Computed values

formula & system & theory & remark & Arrhenius Ea of the reaction from the adsorbed state at 250 °C [eV] & log10 of the forward prefactor in s⁻¹ at 250 °C, with the adsorbed state as the initial state & log10 of the forward rate constant from the adsorbed state (s⁻¹) at 250 °C & log10(k_−1/s⁻¹) for the reverse step at 250 °C & log10 of the reaction probability at 250 °C \\
\hline
amorphous SiO2 with 4.1 OH/nm² & reaction C6H4N3* + H2O → benzotriazole + OH* at a full inhibitor layer of benzotriazole (bound by benzotriazole + OH* → C6H4N3* + H2O; 2.1 per nm²), in-plane cell area 1.45 nm², pressure of the gas 10 Pa & transition-state theory on r2SCAN+rVV10 & this method missed its lab check on layers' densities and losses; a higher saddle may lie on the way; one patch of a glass that a learned potential made; the slab has a lower form & 0.58 & 12.7 & 7.1 & 2.9 & -3.6 \\